DFT results

## orthorhombic LaMgRh (space group #62)
r²SCAN results
volume: 22.6 Å³/atom

## tetragonal Sr2Pt4AgZn3 (space group #115)
r²SCAN results
volume: 19.8 Å³/atom

## C8H8N2 (space group P212121)
r2SCAN+rVV10 shifted to the HSE06 gap results
refractive index at long wavelengths: 1.83
electronic permittivity: 3.36
refractive index at 589 nm: 1.90
birefringence at long wavelengths: 0.248
birefringence at 589 nm: 0.288
Abbe number: 17

## monoclinic Na2CaPuCl8 (space group #10)
r2SCAN+rVV10 results
magnetisation: 0.14 T

## trigonal Zr6O (space group #163)
r²SCAN results
unscreened plasma energy of free electrons: 1.88 eV
least unscreened plasma energy over polarisations: 1.65 eV
lowest plasmon: 9.75 eV
sunlight absorbed by an opaque piece: 41 %
daylight through a 10 nm film: 18 %
width of hyperbolic range: 0.00 eV

## PtSbS (space group P213)
r²SCAN results
wavelength (dip in reflectance): 650 nm
reflectance (dip in reflectance): 33 %

## hexagonal Ti5Sb3S (space group #193)
r²SCAN results
mean Bader charge (Ti): 1.19 e
mean Bader charge (Sb): -1.49 e
mean Bader charge (S): -1.46 e

## cubic K2Sn2O3
r²SCAN results
shear modulus: 19.0 GPa
Young's modulus: 46.0 GPa
Poisson ratio: 0.21
density: 4.13 g/cm³
hydrostatic bulk modulus: 26.6 GPa
universal anisotropy index: 0.05
experimental value: K2Sn2O3 (rhombohedral, R-3m): density 3.98 g/cm³

## Ba2Eu2BiSbO (space group I4mm)
r2SCAN+rVV10 results
electrons per atom (filled shells, Sb 5p): 4.4
band centre from the Fermi level (filled shells, Sb 5p): -2.24 eV
electrons per atom (filled shells, O 2p): 4.9
band centre from the Fermi level (filled shells, O 2p): -4.31 eV

## rhombohedral Hf4CN3 (space group #166)
r²SCAN results
volume: 11.8 Å³/atom

## orthorhombic Rb2BaInSb2 (space group #26)
r2SCAN+rVV10 results
mean Bader basin volume (Rb): 31.8 Å³
mean Bader basin volume (Ba): 30.8 Å³
mean Bader basin volume (In): 33.1 Å³
mean Bader basin volume (Sb): 53.4 Å³

## monoclinic Na2Mn(SO4)2·2H2O (space group #14)
r2SCAN+U results
elastic constant (C11): 77.1 GPa
elastic constant (C12): 28.7 GPa
elastic constant (C13): 39.4 GPa
elastic constant (C22): 69.0 GPa
elastic constant (C23): 25.5 GPa
elastic constant (C33): 77.3 GPa

## tetragonal La2MgCSb (space group #123)
r²SCAN results
theoretical band gap: 0.00 eV

## monoclinic Co(VO)2(PO4)2 (space group #14)
HSE06 results
theoretical least direct gap: 3.40 eV

## orthorhombic Ca3Pd4Al4 (space group #71)
r²SCAN results
reflectance (450 nm): 48 %
reflectance (550 nm): 60 %
reflectance (633 nm): 62 %
reflectance (650 nm): 63 %

## orthorhombic BaCu2GaAl2 (space group #63)
r²SCAN results
mean Bader charge (Ba): 1.08 e
mean Bader charge (Cu): -1.09 e
mean Bader charge (Ga): -0.58 e
mean Bader charge (Al): 0.84 e